DFT results

1. SiGe (space group F-43m) doped with 3.7×10²⁰ cm⁻³ In occupying 1.56% of the Si sublattice, atomically ordered alloy, neutral dopants on a regular lattice, r2SCAN cell of the dopant-free crystal: DFT-r2SCAN (remark: not checked against measurements) average linear lattice strain if the cell were allowed to relax 0.148 %, doping-induced linear strain coefficient β (ε = βN) 4.04 Å3, calculated lattice-strain contribution to the doping-induced band gap change 0.007 eV
2. InAs (space group F-43m) doped with 2.8×10²⁰ cm⁻³ Be occupying 1.56% of the In sublattice, periodically repeated neutral impurities, r2SCAN+rVV10 lattice of the pure host: DFT-r2SCAN (remark: not checked against measurements) average linear lattice strain if the cell were allowed to relax -0.252 %, doping-induced linear strain coefficient β (ε = βN) -9.07 Å3, calculated lattice-strain contribution to the doping-induced band gap change 0.042 eV